Relaxed structures from a DFT study of Ar on W's site at the 1/2⟨111⟩ edge dislocation in W (Im-3m)

They can include metastable forms and reference structures, such as a clean host or a free molecule. Learned potentials proposed many of the starting structures, and made any amorphous part.

The defect in the dipole's cell (ArW608), relaxed in PBEsol with the first 428 atoms held:
609
Lattice="39.8148 0 0 0.4843 31.2347 -2.5757 0 0 7.7272" pbc="T T T"
W 0.711 15.689 -1.291
W 3.355 15.82 -1.294
W 6.01 15.929 -1.294
W 14.012 15.882 -1.284
W 8.679 15.984 -1.291
W 11.351 15.967 -1.287
W 27.293 19.743 -1.307
W 29.903 19.706 -1.28
W 32.508 19.807 -1.268
W 24.691 19.888 -1.308
W 22.074 20.048 -1.298
W 35.114 19.969 -1.275
W 37.748 20.111 -1.284
W 0.592 20.234 -1.29
W 19.429 20.182 -1.291
W 3.272 20.339 -1.292
W 16.762 20.297 -1.286
W 5.967 20.417 -1.292
W 11.377 20.444 -1.288
W 14.076 20.389 -1.286
W 8.672 20.455 -1.29
W 28.317 24.322 -1.302
W 25.301 24.433 -1.316
W 34.634 24.493 -1.264
W 22.467 24.559 -1.307
W 37.432 24.606 -1.277
W 0.388 24.712 -1.285
W 19.688 24.675 -1.297
W 3.152 24.807 -1.289
W 16.925 24.777 -1.291
W 5.909 24.88 -1.291
W 8.663 24.918 -1.29
W 11.415 24.911 -1.289
W 14.168 24.861 -1.289
W 28.538 28.661 -1.29
W 31.413 28.692 -1.287
W 25.661 28.755 -1.287
W 34.294 28.822 -1.287
W 22.781 28.905 -1.29
W 19.92 29.047 -1.291
W 37.164 28.962 -1.287
W 40.011 29.091 -1.287
W 3.028 29.21 -1.289
W 17.08 29.177 -1.29
W 5.849 29.31 -1.29
W 14.257 29.289 -1.29
W 8.653 29.368 -1.291
W 11.45 29.361 -1.29
W 31.744 24.36 -1.244
W 5.374 9.097 -0.057
W 7.901 9.272 -0.063
W 26.541 22.045 -0.076
W 0.574 0.068 -0.001
W 3.426 0.197 -0.001
W 14.772 0.211 -0.003
W 6.273 0.311 -0.003
W 11.928 0.324 0
W 9.102 0.365 -0.002
W 34.573 4.195 0
W 37.372 4.295 -0.003
W 0.37 4.408 -0.006
W 3.21 4.536 -0.01
W 6.105 4.687 -0.01
W 12.079 4.715 -0.001
W 9.093 4.819 0
W 37.193 8.722 -0.002
W 39.901 8.827 -0.008
W 2.76 8.949 -0.023
W 10.375 9.293 0.041
W 37.052 13.234 0.002
W 39.701 13.363 0
W 2.523 13.502 -0.004
W 5.157 13.643 -0.005
W 7.801 13.742 -0.004
W 13.098 13.666 0.002
W 10.452 13.753 0
W 31.679 17.526 0.002
W 34.318 17.644 0.003
W 36.952 17.787 0.001
W 18.472 17.949 0.001
W 39.592 17.923 -0.003
W 2.43 18.047 -0.005
W 5.097 18.148 -0.005
W 15.82 18.071 0.002
W 7.779 18.21 -0.003
W 10.468 18.217 0
W 13.151 18.166 0.002
W 29.042 21.943 -0.008
W 23.981 22.227 -0.038
W 34.084 22.199 0.041
W 36.724 22.337 0.015
W 21.334 22.366 -0.014
W 18.644 22.481 -0.005
W 39.41 22.452 0.003
W 2.308 22.552 -0.002
W 5.031 22.632 -0.004
W 15.933 22.578 -0.001
W 7.758 22.681 -0.003
W 10.486 22.687 -0.001
W 13.212 22.651 0
W 27.516 26.477 0.012
W 30.499 26.459 -0.01
W 24.566 26.638 -0.007
W 33.462 26.607 0.008
W 21.699 26.785 -0.009
W 36.336 26.751 0.008
W 18.875 26.91 -0.005
W 39.164 26.873 0.003
W 2.158 26.983 0
W 16.072 27.02 -0.002
W 4.952 27.076 -0.002
W 7.733 27.134 -0.003
W 10.508 27.145 -0.002
W 13.285 27.104 -0.001
W 33.269 30.965 0
W 36.119 31.087 -0.002
W 38.972 31.217 -0.001
W 12.895 9.13 0.063
W 31.534 22.019 0.076
W 7.845 6.914 1.249
W 33.685 1.962 1.288
W 36.509 2.071 1.286
W 39.346 2.193 1.285
W 2.385 2.325 1.284
W 13.895 2.44 1.286
W 5.261 2.468 1.286
W 8.141 2.579 1.282
W 11.014 2.568 1.288
W 36.365 6.465 1.286
W 39.13 6.564 1.281
W 2.091 6.674 1.271
W 4.908 6.789 1.259
W 11.331 6.902 1.325
W 36.219 10.936 1.29
W 38.894 11.047 1.287
W 1.731 11.175 1.279
W 4.355 11.326 1.27
W 6.958 11.479 1.267
W 9.565 11.543 1.288
W 12.173 11.461 1.306
W 33.473 15.345 1.292
W 36.124 15.464 1.291
W 38.766 15.598 1.287
W 1.592 15.734 1.284
W 14.896 15.844 1.292
W 4.239 15.86 1.281
W 12.24 15.945 1.29
W 6.899 15.955 1.283
W 9.57 15.986 1.287
W 28.16 19.714 1.275
W 30.771 19.728 1.302
W 25.556 19.831 1.266
W 33.374 19.86 1.307
W 22.949 19.998 1.275
W 35.988 20.02 1.298
W 20.313 20.139 1.283
W 38.631 20.154 1.289
W 1.483 20.271 1.284
W 17.653 20.261 1.288
W 4.169 20.369 1.283
W 6.868 20.435 1.285
W 12.278 20.431 1.289
W 14.973 20.361 1.29
W 9.574 20.457 1.287
W 29.625 24.324 1.299
W 26.275 24.381 1.25
W 32.724 24.407 1.321
W 23.402 24.52 1.266
W 35.573 24.531 1.308
W 20.612 24.637 1.277
W 38.357 24.643 1.295
W 1.309 24.746 1.289
W 17.845 24.745 1.283
W 4.072 24.835 1.286
W 15.086 24.836 1.286
W 6.828 24.898 1.285
W 9.58 24.921 1.286
W 12.332 24.899 1.287
W 26.622 28.713 1.289
W 29.496 28.659 1.29
W 32.372 28.73 1.287
W 23.739 28.855 1.287
W 35.253 28.87 1.289
W 20.871 29.001 1.285
W 38.115 29.006 1.289
W 1.141 29.131 1.288
W 18.025 29.135 1.285
W 3.97 29.246 1.286
W 6.786 29.336 1.285
W 12.383 29.343 1.285
W 15.196 29.255 1.286
W 9.586 29.374 1.285
W 3.644 8.994 2.544
W 6.228 9.16 2.504
W 8.746 9.3 2.54
W 27.375 21.99 2.507
W 24.843 22.174 2.525
W 1.525 0.112 2.575
W 4.377 0.238 2.574
W 15.724 0.166 2.573
W 7.218 0.338 2.571
W 12.874 0.291 2.574
W 10.042 0.362 2.574
W 35.505 4.226 2.575
W 38.308 4.331 2.572
W 1.313 4.449 2.568
W 4.167 4.583 2.566
W 7.089 4.737 2.574
W 13.058 4.661 2.581
W 10.076 4.81 2.566
W 38.098 8.755 2.572
W 0.982 8.865 2.564
W 11.222 9.255 2.642
W 35.28 13.158 2.579
W 37.936 13.276 2.577
W 0.766 13.408 2.574
W 3.401 13.55 2.571
W 13.976 13.623 2.578
W 6.037 13.683 2.571
W 11.336 13.732 2.577
W 8.685 13.758 2.573
W 32.56 17.559 2.578
W 35.196 17.692 2.578
W 37.831 17.834 2.575
W 0.66 17.966 2.572
W 16.705 18.033 2.577
W 3.317 18.084 2.57
W 14.043 18.138 2.578
W 5.99 18.174 2.571
W 8.675 18.219 2.573
W 11.364 18.205 2.576
W 29.852 21.943 2.608
W 32.369 22.081 2.645
W 34.953 22.248 2.605
W 22.222 22.323 2.556
W 19.544 22.444 2.569
W 37.614 22.377 2.585
W 0.498 22.487 2.577
W 16.838 22.548 2.574
W 3.215 22.581 2.572
W 14.12 22.63 2.576
W 5.939 22.653 2.572
W 8.667 22.688 2.573
W 11.395 22.68 2.575
W 28.518 26.434 2.583
W 31.505 26.505 2.575
W 25.536 26.583 2.568
W 22.649 26.739 2.566
W 34.427 26.659 2.583
W 37.282 26.793 2.581
W 19.814 26.871 2.57
W 40.102 26.911 2.577
W 3.09 27.016 2.574
W 17.005 26.986 2.572
W 5.88 27.1 2.573
W 8.658 27.144 2.573
W 11.433 27.137 2.574
W 14.212 27.08 2.574
W 34.218 31.004 2.575
W 37.07 31.13 2.574
W 3.022 6.712 3.841
W 5.87 6.835 3.829
W 5.223 11.382 3.842
W 7.826 11.514 3.846
W 26.424 19.783 3.842
W 23.821 19.945 3.847
W 27.263 24.342 3.824
W 24.346 24.479 3.839
W 21.538 24.598 3.849
W 34.625 1.996 3.863
W 37.454 2.111 3.861
W 0.48 2.236 3.86
W 3.342 2.372 3.86
W 14.856 2.39 3.862
W 6.223 2.512 3.862
W 11.973 2.532 3.86
W 9.099 2.584 3.859
W 37.286 6.497 3.86
W 0.238 6.599 3.854
W 8.96 6.919 3.85
W 12.319 6.864 3.899
W 37.113 10.971 3.865
W 39.78 11.088 3.86
W 2.609 11.222 3.852
W 13.041 11.413 3.883
W 10.437 11.53 3.874
W 34.358 15.382 3.868
W 37.005 15.508 3.865
W 39.646 15.643 3.862
W 2.473 15.778 3.858
W 15.778 15.802 3.867
W 5.124 15.897 3.857
W 13.127 15.916 3.867
W 7.788 15.974 3.86
W 10.46 15.981 3.864
W 29.031 19.7 3.86
W 31.639 19.763 3.882
W 34.242 19.916 3.879
W 21.195 20.095 3.856
W 36.866 20.067 3.87
W 18.542 20.222 3.863
W 39.518 20.195 3.863
W 2.377 20.306 3.859
W 15.868 20.331 3.865
W 5.068 20.395 3.859
W 7.77 20.447 3.861
W 13.178 20.412 3.865
W 10.476 20.453 3.863
W 30.748 24.329 3.899
W 33.686 24.453 3.89
W 36.505 24.568 3.879
W 18.767 24.71 3.857
W 39.28 24.678 3.868
W 2.231 24.778 3.863
W 16.005 24.808 3.861
W 4.99 24.859 3.861
W 7.746 24.911 3.861
W 10.498 24.919 3.862
W 13.25 24.882 3.862
W 27.58 28.676 3.862
W 30.454 28.664 3.868
W 24.7 28.804 3.863
W 33.333 28.774 3.864
W 36.209 28.917 3.865
W 21.824 28.954 3.861
W 39.063 29.049 3.864
W 18.971 29.092 3.86
W 2.086 29.171 3.863
W 16.137 29.217 3.861
W 4.91 29.28 3.861
W 13.319 29.319 3.861
W 7.72 29.356 3.861
W 10.518 29.371 3.861
W 16.676 0.12 5.149
W 5.325 0.277 5.149
W 13.822 0.253 5.149
W 8.161 0.356 5.148
W 36.438 4.259 5.149
W 39.246 4.369 5.146
W 2.259 4.491 5.142
W 5.133 4.634 5.141
W 11.078 4.768 5.137
W 39.001 8.79 5.146
W 1.873 8.905 5.135
W 4.513 9.043 5.108
W 7.064 9.223 5.073
W 1.645 13.455 5.149
W 4.278 13.598 5.146
W 6.918 13.717 5.147
W 38.711 17.879 5.149
W 1.544 18.008 5.147
W 4.206 18.118 5.146
W 6.884 18.195 5.147
W 28.222 21.951 5.107
W 25.703 22.115 5.086
W 23.107 22.277 5.124
W 20.442 22.406 5.141
W 17.742 22.515 5.148
W 4.122 22.608 5.147
W 6.848 22.669 5.148
W 29.501 26.424 5.149
W 23.604 26.691 5.143
W 20.755 26.829 5.144
W 17.939 26.949 5.147
W 6.806 27.119 5.148
W 9.583 27.148 5.149
W 15.141 27.052 5.149
W 39.438 0.025 5.15
W 2.475 0.155 5.151
W 10.984 0.347 5.151
W 14.028 4.606 5.156
W 8.095 4.783 5.159
W 36.287 8.69 5.151
W 12.057 9.2 5.225
W 9.556 9.3 5.156
W 36.167 13.195 5.154
W 38.819 13.319 5.152
W 12.218 13.703 5.154
W 9.568 13.762 5.15
W 30.796 17.5 5.152
W 33.439 17.599 5.154
W 36.074 17.739 5.153
W 17.589 17.992 5.153
W 14.932 18.106 5.154
W 9.572 18.221 5.15
W 12.259 18.189 5.153
W 30.696 21.97 5.212
W 33.223 22.145 5.207
W 35.836 22.293 5.172
W 38.511 22.415 5.157
W 1.403 22.52 5.151
W 15.027 22.606 5.151
W 9.577 22.69 5.15
W 12.304 22.668 5.151
W 26.515 26.529 5.15
W 32.489 26.555 5.159
W 35.384 26.706 5.16
W 38.225 26.834 5.155
W 1.223 26.947 5.152
W 4.022 27.047 5.15
W 12.358 27.123 5.15
W 32.322 30.931 5.152
W 35.168 31.045 5.15
W 38.021 31.173 5.15
W 35.567 2.032 6.438
W 38.399 2.151 6.436
W 1.431 2.28 6.436
W 4.301 2.42 6.437
W 12.933 2.49 6.436
W 7.182 2.55 6.436
W 10.057 2.582 6.439
W 35.444 6.435 6.438
W 38.208 6.53 6.435
W 1.163 6.636 6.426
W 3.961 6.749 6.413
W 6.849 6.882 6.393
W 35.324 10.903 6.442
W 38.005 11.008 6.439
W 0.849 11.131 6.433
W 3.483 11.273 6.424
W 6.089 11.435 6.417
W 8.694 11.537 6.429
W 35.241 15.422 6.443
W 37.886 15.553 6.44
W 13.293 6.811 6.466
W 10.273 6.922 6.451
W 13.906 11.357 6.457
W 11.304 11.501 6.455
W 19.298 15.623 -1.288
W 16.659 15.758 -1.285
W 26.316 8.577 -0.057
W 17.627 0.073 -0.001
W 26.234 4.128 0.007
W 29.015 4.097 0.001
W 31.789 4.123 0
W 23.453 4.184 -0.006
W 20.654 4.289 -0.003
W 17.837 4.413 0.005
W 14.991 4.554 0.007
W 23.566 8.638 -0.002
W 29.03 8.553 -0.014
W 31.748 8.574 0.003
W 34.474 8.634 0
W 20.853 8.728 0.009
W 18.155 8.839 0.01
W 15.489 8.968 0.026
W 26.334 13.046 0.003
W 29.025 13.019 0
W 31.712 13.047 0.001
W 23.661 13.147 -0.01
W 34.39 13.124 0.002
W 21.007 13.258 -0.008
W 18.363 13.386 -0.001
W 15.731 13.527 0.003
W 26.379 17.54 -0.005
W 29.029 17.482 -0.001
W 23.744 17.668 -0.005
W 21.111 17.813 -0.002
W 27.611 30.895 -0.002
W 30.434 30.886 0.001
W 24.773 30.991 0
W 21.919 31.123 0.002
W 25.274 1.927 1.29
W 28.076 1.872 1.284
W 30.876 1.886 1.286
W 22.457 2.023 1.288
W 19.622 2.151 1.29
W 16.77 2.289 1.289
W 25.356 6.345 1.273
W 28.098 6.328 1.286
W 30.849 6.332 1.287
W 22.558 6.402 1.27
W 33.606 6.383 1.287
W 19.816 6.527 1.29
W 17.058 6.649 1.304
W 14.248 6.765 1.311
W 25.419 10.85 1.269
W 28.115 10.785 1.283
W 30.823 10.796 1.286
W 33.529 10.847 1.289
W 22.707 10.946 1.272
W 20.045 11.03 1.286
W 17.4 11.146 1.296
W 14.774 11.3 1.302
W 25.468 15.328 1.283
W 28.134 15.26 1.281
W 30.808 15.269 1.287
W 22.817 15.446 1.282
W 20.176 15.578 1.287
W 17.539 15.714 1.29
W 18.58 0.027 2.575
W 27.171 4.095 2.577
W 29.94 4.096 2.575
W 32.716 4.143 2.575
W 21.582 4.248 2.575
W 24.384 4.166 2.575
W 18.779 4.372 2.58
W 15.945 4.505 2.584
Ar 24.472 8.564 2.564
W 27.221 8.56 2.572
W 29.915 8.555 2.573
W 32.658 8.59 2.575
W 21.74 8.695 2.577
W 35.38 8.661 2.577
W 19.065 8.8 2.583
W 16.373 8.921 2.595
W 13.755 9.071 2.625
W 27.237 13.048 2.574
W 29.922 13.025 2.575
W 24.553 13.108 2.571
W 32.607 13.068 2.577
W 21.885 13.224 2.569
W 19.242 13.341 2.574
W 16.607 13.478 2.578
W 27.261 17.512 2.571
W 29.912 17.484 2.576
W 24.62 17.621 2.571
W 21.988 17.766 2.574
W 19.353 17.904 2.576
W 28.553 30.88 2.576
W 31.378 30.903 2.578
W 25.72 30.951 2.575
W 22.872 31.077 2.577
W 20.015 31.215 2.575
W 26.213 1.896 3.864
W 29.011 1.867 3.863
W 31.81 1.906 3.863
W 23.402 1.991 3.861
W 20.572 2.11 3.869
W 17.724 2.242 3.866
W 26.295 6.309 3.881
W 29.029 6.314 3.866
W 31.769 6.348 3.861
W 23.503 6.394 3.877
W 34.525 6.407 3.863
W 20.751 6.504 3.868
W 17.986 6.606 3.874
W 15.192 6.725 3.885
W 26.336 10.84 3.871
W 29.03 10.793 3.863
W 31.728 10.805 3.861
W 23.618 10.903 3.872
W 34.427 10.874 3.866
W 20.947 10.98 3.863
W 18.286 11.105 3.868
W 15.648 11.246 3.876
W 26.358 15.302 3.858
W 29.028 15.258 3.86
W 31.698 15.288 3.865
W 23.702 15.4 3.857
W 21.059 15.529 3.863
W 18.418 15.668 3.865
W 22.528 4.232 5.144
W 25.388 8.59 5.15
W 28.111 8.555 5.142
W 30.838 8.562 5.15
W 22.78 13.165 5.139
W 20.124 13.293 5.147
W 28.144 17.49 5.149
W 25.499 17.579 5.147
W 22.866 17.716 5.148
W 26.666 30.92 5.149
W 25.313 4.132 5.157
W 28.09 4.091 5.155
W 30.865 4.106 5.152
W 33.644 4.167 5.151
W 19.718 4.335 5.152
W 16.895 4.459 5.158
W 33.566 8.611 5.153
W 22.641 8.67 5.204
W 19.941 8.764 5.167
W 17.262 8.878 5.161
W 14.615 9.017 5.189
W 28.127 13.03 5.153
W 30.818 13.034 5.152
W 25.447 13.085 5.152
W 33.499 13.093 5.153
W 17.485 13.431 5.152
W 14.854 13.577 5.155
W 20.232 17.861 5.151
W 29.494 30.876 5.152
W 23.824 31.032 5.153
W 20.968 31.169 5.151
W 27.146 1.88 6.439
W 29.944 1.873 6.44
W 32.747 1.932 6.439
W 24.338 1.957 6.44
W 21.514 2.065 6.44
W 18.674 2.196 6.441
W 15.813 2.339 6.439
W 27.197 6.322 6.437
W 29.939 6.323 6.438
W 24.429 6.385 6.439
W 32.688 6.363 6.439
W 21.656 6.458 6.442
W 18.901 6.568 6.448
W 27.23 10.808 6.431
W 29.928 10.79 6.436
W 32.63 10.825 6.44
W 24.519 10.855 6.435
W 21.823 10.959 6.441
W 19.163 11.064 6.442
W 16.521 11.196 6.448
W 27.247 15.279 6.435
W 29.918 15.259 6.439
W 32.586 15.314 6.443
W 24.584 15.359 6.433
W 21.936 15.488 6.435
W 16.127 6.686 6.457

The defect in the perfect supercell (ArW215), relaxed in PBEsol with the first 36 atoms held:
216
Lattice="21.8559 0 0 10.9279 20.0759 3.8636 0 0 7.7272" pbc="T T T"
W 13.66 0 0
W 14.571 0 2.576
W 14.571 8.923 2.576
W 11.839 13.384 2.576
W 14.571 13.384 2.576
W 17.303 13.384 2.576
W 13.66 2.231 3.864
W 13.66 6.692 3.864
W 13.66 11.153 3.864
W 21.856 15.615 3.864
W 24.588 15.615 3.864
W 27.32 15.615 3.864
W 10.017 13.384 5.152
W 12.749 13.384 5.152
W 15.481 13.384 5.152
W 18.213 13.384 5.152
W 23.677 17.845 5.152
W 26.409 17.845 5.152
W 11.839 11.153 6.439
W 14.571 11.153 6.439
W 22.767 15.615 6.439
W 25.499 15.615 6.439
W 28.231 15.615 6.439
W 13.66 8.923 7.727
W 10.928 13.384 7.727
W 13.66 13.384 7.727
W 16.392 13.384 7.727
W 24.588 17.845 7.727
W 12.749 11.153 9.015
W 15.481 11.153 9.015
W 20.945 15.615 9.015
W 23.677 15.615 9.015
W 26.409 15.615 9.015
W 29.141 15.615 9.015
W 22.767 17.845 10.303
W 25.499 17.845 10.303
W 2.732 0 0.001
W 16.391 0.001 0.001
W 19.123 0 0.001
W 1.818 2.212 1.302
W 4.581 2.197 1.302
W 7.297 2.222 1.289
W 10.018 2.233 1.284
W 12.75 2.231 1.288
W 15.481 2.231 1.289
W 18.216 2.231 1.29
W 20.95 2.237 1.289
W 4.578 6.725 1.304
W 7.296 6.698 1.289
W 12.75 6.692 1.288
W 15.48 6.692 1.289
W 18.214 6.693 1.29
W 20.947 6.688 1.291
W 23.67 6.711 1.303
W 0.914 0.01 2.568
W 11.839 0 2.575
W 17.303 0.001 2.576
W 20.033 0.003 2.574
W 3.648 4.462 2.578
W 6.377 4.462 2.567
W 9.107 4.46 2.574
W 11.839 4.461 2.575
W 14.57 4.461 2.577
W 17.302 4.461 2.573
W 20.023 4.462 2.589
W 22.742 4.464 2.633
W 6.376 8.928 2.579
W 9.108 8.924 2.576
W 11.839 8.922 2.576
W 17.302 8.923 2.577
W 20.033 8.922 2.574
W 22.77 8.913 2.567
W 25.502 8.931 2.58
W 9.108 13.385 2.575
W 22.767 13.384 2.576
W 28.231 13.384 2.576
W 2.732 2.234 3.864
W 5.479 2.221 3.86
W 8.202 2.229 3.862
W 10.93 2.231 3.863
W 16.391 2.232 3.865
W 19.119 2.231 3.865
W 21.842 2.22 3.868
W 5.479 6.703 3.859
W 8.201 6.692 3.862
W 10.929 6.691 3.862
W 16.39 6.691 3.865
W 19.118 6.694 3.865
W 21.841 6.702 3.868
W 24.589 6.689 3.863
W 8.196 11.154 3.864
W 10.928 11.153 3.864
W 16.391 11.154 3.864
W 19.124 11.155 3.864
W 21.855 11.157 3.864
W 24.587 11.15 3.863
W 27.32 11.155 3.863
W 10.928 15.614 3.865
W 13.66 15.614 3.864
W 16.392 15.614 3.864
W 19.123 15.614 3.864
W 30.053 15.615 3.863
W 10.921 20.066 3.863
W 16.399 20.065 3.867
W 19.126 20.074 3.863
W 10.019 0 5.15
W 4.578 4.459 5.094
W 7.297 4.46 5.139
W 23.673 4.461 5.149
W 20.945 8.928 5.146
W 23.676 8.93 5.144
W 26.409 13.384 5.15
W 4.55 0.01 5.16
W 7.287 0.001 5.153
W 12.75 -0.001 5.152
W 15.481 0 5.152
W 18.212 -0.001 5.151
W 10.019 4.462 5.154
W 12.75 4.462 5.151
W 15.481 4.462 5.152
W 18.213 4.462 5.153
W 20.944 4.461 5.16
W 7.287 8.92 5.153
W 10.017 8.922 5.151
W 12.749 8.923 5.152
W 15.481 8.922 5.152
W 18.212 8.925 5.152
W 26.406 8.913 5.159
W 7.286 13.385 5.151
W 20.945 13.384 5.151
W 23.679 13.386 5.151
W 10.019 17.846 5.156
W 12.752 17.847 5.151
W 15.483 17.841 5.152
W 18.216 17.844 5.151
W 20.946 17.845 5.151
W 29.141 17.845 5.153
W 3.651 2.212 6.424
W 6.374 2.235 6.436
W 9.106 2.23 6.437
W 11.84 2.231 6.439
W 14.57 2.231 6.44
W 17.302 2.234 6.443
W 20.024 2.225 6.438
W 22.743 2.199 6.423
W 6.37 6.686 6.438
W 9.104 6.692 6.437
W 11.839 6.691 6.439
W 14.57 6.692 6.44
W 17.303 6.69 6.443
W 20.023 6.7 6.438
W 22.74 6.725 6.425
W 25.503 6.711 6.425
W 6.374 11.153 6.435
W 9.107 11.154 6.438
W 17.302 11.154 6.441
W 20.033 11.155 6.44
W 22.765 11.158 6.439
W 25.496 11.152 6.44
W 9.106 15.614 6.44
W 11.839 15.614 6.441
W 14.569 15.613 6.44
W 17.303 15.614 6.44
W 20.035 15.614 6.44
W 14.573 20.068 6.447
W 17.303 20.07 6.445
W 20.036 20.074 6.439
W 10.929 0 7.726
Ar 2.732 4.461 7.729
W 5.488 4.456 7.726
W 8.183 4.461 7.724
W 10.93 4.461 7.726
W 13.66 4.461 7.727
W 16.39 4.462 7.729
W 19.137 4.462 7.731
W 21.833 4.467 7.729
W 5.471 8.934 7.727
W 8.198 8.923 7.726
W 10.929 8.922 7.727
W 16.391 8.922 7.728
W 19.122 8.925 7.728
W 21.85 8.934 7.724
W 24.589 8.923 7.726
W 8.196 13.384 7.727
W 19.125 13.384 7.727
W 21.857 13.385 7.728
W 24.589 13.385 7.727
W 27.32 13.385 7.726
W 10.928 17.844 7.728
W 13.662 17.849 7.728
W 16.393 17.842 7.727
W 19.125 17.844 7.727
W 21.857 17.845 7.727
W 27.32 17.846 7.727
W 30.052 17.845 7.727
W 10.018 6.689 9.012
W 7.287 11.155 9.014
W 10.018 11.153 9.015
W 18.212 11.154 9.017
W 20.947 11.152 9.017
W 23.679 11.153 9.013
W 26.41 11.158 9.014
W 10.018 15.615 9.015
W 12.75 15.614 9.016
W 15.481 15.614 9.015
W 18.213 15.614 9.016
W 12.747 20.069 9.011
W 31.873 20.071 9.012
W 20.035 13.385 10.302
W 25.498 13.385 10.302
W 11.839 17.842 10.304
W 14.569 17.846 10.305
W 17.301 17.846 10.301
W 20.036 17.844 10.302
W 28.23 17.846 10.303
W 30.961 17.844 10.305
